Crystal & Case & Functional & Remark & Result \\
\hline
gaseous Ni(CO)(SMe2) & name: carbonyl(dimethyl sulfide)nickel & ωB97M-V//ωB97X-D3(BJ) & not checked against measurements & first adiabatic ionization energy 6.11 eV \\
CH2CHCCH adsorbed on Rh(211) & - & rev-vdW-DF2 & this method missed its lab check & adsorption energy ΔE_ads (exothermic negative) -3.92 eV; formation energy relative to CH4(g) and H2(g) 2.98 eV \\